First-principles data

* Ti2ON2 (P1): r2SCAN mean electron effective mass 1.00 m_e